rev-vdW-DF2 run on transition state for B diffusion into W(100), 1.2 × 10¹⁴ B atoms/cm², between the preferred adsorption site and the preferred site up to 2.15 Å below the surface (remark: the saddle leads to a state with a displaced host atom) finished: vibrational wavenumber of B in the frozen host (lower of two modes normal to the path) = 306 cm⁻¹, B vib. freq. (fixed host, higher of 2 modes ⊥ to path) = 601 cm⁻¹
rev-vdW-DF2 run on activated complex for boron diffusion into the (210) face of TiSi terminated by silicon and titanium, axes b < c < a, 1.0 B atoms/nm², between its most stable site up to 2.15 Å deep and that 2.15 to 4.3 Å deep finished: vibrational wavenumber of B in the frozen host (lower of two modes normal to the path) = 679 cm⁻¹, B vib. freq. (fixed host, higher of 2 modes ⊥ to path) = 838 cm⁻¹
rev-vdW-DF2 run on subsurface interstitial B under the Si-terminated C49-TiSi2(021) surface, axes a < c < b, 1.2 B atoms/nm², most stable site 2.37 to 4.73 Å deep (remark: the real surface would probably be partly covered by its own adatoms; a host atom moved far off its site) finished: B vib. freq. (fixed host, min. of 3 modes) = 328 cm⁻¹, median of the three boron vibration frequencies in the rigid-lattice approximation = 550 cm⁻¹, highest of the three vibrational frequencies of B (host atoms fixed) = 649 cm⁻¹
rev-vdW-DF2 run on B penetration TS at ScSi(010) (Sc-terminated), axes c < a < b, 1.7 B atoms/nm², between its most stable site on the surface and that up to 2.15 Å deep finished: vibrational wavenumber of B in the frozen host (lower of two modes normal to the path) = 599 cm⁻¹, B vib. freq. (fixed host, higher of 2 modes ⊥ to path) = 807 cm⁻¹